compound; symmetry; system; method; remark; isotropic ¹¹⁹Sn hyperfine coupling constant A_iso [MHz]; anisotropic part (A∥ − a)/2 of the ¹¹⁹Sn hyperfine interaction [MHz]
rutile SnO₂; #136; Bi_Sn, charge 0, spin 1/2, about D2h symmetry, nucleus: Sn with 6 O at 2.06 to 2.07 Å, 5.73 Å from the atom with the most spin, mean of 8 alike; DD-PBE0 on HSE06 geometries; the isotropic part lacks core polarization; -40.5; -0.30